Formula	Case	Functional	Remark	Result
biaxially strained (+3.0%) clean Si(001)-(2×1)	reaction Ge2H6(g) → GeH3* + GeH3* (dissociative adsorption; the two halves go to facing atoms of two dimer rows) at whichever two nearby dimer atoms give the lowest path (bare Si and bare Si), surface supercell of 2.51 nm²	transition-state theory on RPBE//r²SCAN+rVV10	r2SCAN+rVV10 missed its lab check on barriers; the path was followed in a higher electronic state	log10 of the rate of crossing the barrier in s⁻¹ (from the gas at 1 Torr, per free site, 400 °C) -4.3; log10 of the rate of crossing the barrier in s⁻¹ (from the gas at 1 Torr, per free site, 600 °C) -2.9; log10 of the rate of crossing the barrier in s⁻¹ (from the gas at 1 Torr, per free site, 800 °C) -1.9; log10 of the rate of crossing the barrier in s⁻¹ (from the gas at 1 Torr, per free site, 1000 °C) -1.3
amorphous SiO2 with a surface OH concentration of 4.1 × 10¹⁴ cm⁻²	etch step (*O)2SiCl2 + HF(g) → (*O)SiCl2F + *OH (HF breaking the Si-O back bond; once the site has reacted with 1 HCl), reacting Si: initial d(Si-O) = 1.60, 1.61 Å, d(Si-Cl) = 2.02, 2.04 Å, 1.61 Å bond broken, 1.45 nm² supercell	transition-state theory on RPBE//r²SCAN+rVV10	r2SCAN+rVV10 missed its lab check on barriers; one patch of a glass that a learned potential made; one site of one small amorphous model; the surface is metastable, as it has a lower form	log10 of the rate of crossing the barrier in s⁻¹ (from the gas at 1 Torr, per free site, 25 °C) -18.0; log10 of the rate of crossing the barrier in s⁻¹ (from the gas at 1 Torr, per free site, 250 °C) -9.3; log10 of the rate of crossing the barrier in s⁻¹ (from the gas at 1 Torr, per free site, 600 °C) -4.6; log10 of the rate constant of crossing the barrier in s⁻¹ (from the adsorbed state, 25 °C) -12.3; log10 of the rate constant of crossing the barrier in s⁻¹ (from the adsorbed state, 250 °C) -1.8
H/Si(001)-(2×1)	reaction GeH4(g) + H* → GeH3* + H2(g) (exchange with a surface group; the molecule's Ge atom gives one of its own H atoms to the leaving group, and takes the surface's) at a surface Ge atom next to Ge, surface supercell of 2.36 nm²	transition-state theory on rev-vdW-DF2//r²SCAN+rVV10	not checked against measurements; a lower path may exist	log10 of the rate of crossing the barrier in s⁻¹ (from the gas at 1 Torr, per free site, 400 °C) -8.2; log10 of the rate of crossing the barrier in s⁻¹ (from the gas at 1 Torr, per free site, 600 °C) -5.1; log10 of the rate of crossing the barrier in s⁻¹ (from the gas at 1 Torr, per free site, 800 °C) -3.1; log10 of the rate of crossing the barrier in s⁻¹ (from the gas at 1 Torr, per free site, 1000 °C) -1.7